DFT results

compound, space group, case, method, calculated minimum direct band gap [eV]
ordered CdTe0.5Se0.5, "Cm, #8", uniaxial strain ∥ [010]: -3%, HSE06@PBE, 1.031